- the aqueous oxidation of the Si-Si bond of Si(NH2)3-SiH3 (a cluster model of silicon-rich nitride) by peracetic acid, 3 further explicit waters, etchant at 1 mol/L, multistep oxidation: ωB97M-V/SMD//B3LYP-D4 (remark: this method missed its lab check) effective activation Gibbs energy at 25 °C (maximum rise above the lowest preceding minimum, reactants included) 35.8 kJ/mol, log10 k (Eyring, per bond, k in s⁻¹, 25 °C, 1 M etchant) 6.5, log_10 of the per-bond second-order Eyring rate constant (M⁻¹ s⁻¹) at 25 °C in the dilute limit 6.5
- β-Ga2O3 [C2/m, monoclinic], Fe-Ge pair (Fe_{Ga}–Ge_{Ga}), charge +1, spin 5/2, on the Ga site with 4 O at a mean 1.84 Å and the Ga site with 6 O at a mean 2.00 Å, about C1 symmetry, nucleus: O with 2 Ga at 1.84 Å and 1 Fe at 1.96 Å, 1.96 Å from the atom with the most spin: hybrid DFT (HSE06) ¹⁷O isotropic hyperfine coupling constant -15.7 MHz, uniaxial hyperfine constant b of the oxygen-17 nucleus (A∥ = a + 2b) -1.98 MHz, nuclear quadrupole coupling constant of ¹⁷O 5.80 MHz, asymmetry parameter η 0.17, spin density integrated over the atom's Voronoi cell 0.110 electrons, spin-up minus spin-down s occupation in the atom's PAW sphere 0.009 electrons
- amorphous multicomponent oxide with In, Ga and Zn cations in a mole ratio of 5:1:6, In atom (neighbours O at 2.05, 2.05 and 2.14 Å; nearest metal Zn at 3.34 Å; 1.96 Å from the defect) with the most spin in its sphere at an O vacancy with one H 2.7 Å away (charge 0; as H on metal; the missing O was bonded to 2 In and 2 Zn; the metals nearest to the vacant site are In at 2.0 Å, Zn at 2.0 Å, In at 2.2 Å, Zn at 2.7 Å and Ga at 3.6 Å): DFT (r2SCAN) (remark: a learned potential made the glass; this form is never the stable one in HSE06) s-like net spin within the atom's PAW radius 0.149 electrons, on-site p spin magnetisation within the PAW radius 0.117 electrons, d-orbital spin population in the atom's PAW sphere -0.004 electrons
- the reaction 31 Ni(EtCp)2(g) + 12 SiHCl3(g) + 167 H2(g) → Ni31Si12(s) + 217 C2H4(g) + 36 HCl(g): optB88-vdW//rev-vdW-DF2 (remark: this method missed its lab check, putting depositions too far uphill) electronic energy of reaction 45.37 eV, free energy of reaction, ΔGr, at 200 °C and a partial pressure of 1 bar for each gas 3.75 eV, free energy of reaction, ΔGr, at 300 °C and a partial pressure of 1 bar for each gas -8.06 eV, free energy of reaction, ΔGr, at 400 °C and a partial pressure of 1 bar for each gas -19.13 eV
- aqueous [TiF(OH)(H2O)4]⁺, octahedral, doublet: B3LYP-D4/C-PCM with 12 explicit outer waters mean bond length ⟨Ti–F⟩ 1.895 Å, mean Ti–OH bond distance 1.950 Å, mean Ti–O(aqua) distance 2.165 Å, number of solute–outer water hydrogen bonds with the solute as donor 9, count of accepted hydrogen bonds from outer-sphere water 4
- Ti diffusion along the [1-210] symmetric tilt boundary with a (10-13) boundary plane in hcp Ru: DFT (r2SCAN) (remark: this method missed its lab check) relative stability of substitutional Ti (energy above the lowest-energy Ti state there) 0.00 eV, ΔE(Ti_Ru–V_Ru) vs. the lowest-energy Ti configuration there 1.88 eV
- NO on S's site in free-standing monolayer 1T-HfS2: hybrid DFT (HSE06) stable charge state at midgap Fermi level -1 e, most positive stable charge state 0.00 e, lower end of the range of stable charges -1 e
- a Si dangling bond (backed by two C and one N) with added S near the interface of nitrided SiO2 on 4H-SiC(11-20), 0.7 Å into the 4H-SiC from interface 2: HISS (remark: one site in one model; shallow levels aren't counted; a lower structure may be missing) thermodynamically stable charge state with EF at the 4H-SiC valence band maximum 0.00 e, lowest-formation-energy charge state at the 4H-SiC conduction band minimum -1 e
- interstitial O near the a-HfO2/a-In2O3 interface, 0.3 Å deep in the a-HfO2 layer measured from interface 2, with bonds to 1 Hf and 2 O when charged +2, and to 3 Hf when charged -2: HISS (remark: one site in one model; includes a wider rearrangement of the stack; not converged with the cell's size; its depth differs with its charge; the same calculation in HSE06 missed its lab check) effective correlation energy U_eff at charge state -1 -0.85 eV
- adsorbate-free bixbyite In2O3(111), etch step *OH + *OH → *O + H2O(g) (H2O forming from OH and a neighbouring OH; once the site has reacted with 2 HBr), supercell cross-section 1.78 nm²: transition-state theory on rev-vdW-DF2//r²SCAN+rVV10 (remark: not checked against measurements; the initial surface may have a lower form; the products lie above the transition state) log₁₀[k(25 °C)/s⁻¹] for the barrier-crossing step -9.0, log₁₀[k(250 °C)/s⁻¹] for the barrier-crossing step 0.4, log₁₀[k(600 °C)/s⁻¹] for the barrier-crossing step 5.4
- a-InGaZnO4 (cooling rate 3 K/ps), O atom (of a hydroxyl; neighbours Ga at 1.95 Å (which has 5 O), In at 2.12 Å (6 O); H at 0.982 Å; 0.98 Å from the defect) at interstitial H (charge +1; as a hydroxyl; nearest metals Ga at 2.3 Å, Ga at 2.6 Å, In at 2.8 Å, Zn at 2.9 Å and In at 3.0 Å): DFT (r2SCAN) (remark: not checked against measurements; a learned potential made the glass; includes a lasting rearrangement of the glass; without the cell's charged background, about 0.2 eV higher per unit of positive charge; with the core hole its sign may differ) O 1s binding energy shift without final-state effects, relative to the O average in the defect-free film 0.11 eV, defect-induced initial-state shift in the O 1s binding energy of the same atom 0.75 eV
- zinc-blende GaAs, B-Ga pair (B_{Ga}–Ga_{As}), charge -1, spin 1/2, about Cs symmetry, nucleus: As with 4 Ga at 2.46 Å, 8.01 Å from the atom with the most spin, mean of 2 alike: r²SCAN on HSE06 geometries (remark: rough, as it's sensitive to the k-mesh) arsenic-75 quadrupolar coupling constant CQ -8.15 MHz